Calculated properties

Compound	System	Method	Remark	Ionization energy averaged over both surfaces [eV]	χ (mean of both faces) [eV]	Calculated band gap Eg (counting any surface states) [eV]
a free-standing (-111) film of 2 cation layers cut from monoclinic (P21/c) HfO2	bare	one-shot HSE06 on r2SCAN+rVV10 orbitals and geometries	not checked against measurements; the k-mesh can miss a band edge	7.53	2.01	5.52
freestanding ZrO2 membrane with (001) faces and 6 cation layers, derived from the monoclinic P21/c polymorph	with 1 HF taken up on each face per 27 Å² cell	HSE06 on r2SCAN+rVV10 geometries	not checked against measurements; sensitive to the arrangement of H; the k-mesh can miss a band edge	8.61	3.24	5.37
isolated slab with 7 metal-atom layers built from bulk P42/nmc Hf0.5Zr0.5O2 in the (112) orientation	indexed on a 3.6 × 3.6 × 5.2 Å cell, Hf and Zr in alternate planes, bare	HSE06 on r2SCAN+rVV10 geometries	not checked against measurements; the film left that phase as it relaxed, and what it became depends on the search; the k-mesh can miss a band edge	7.21	2.13	5.08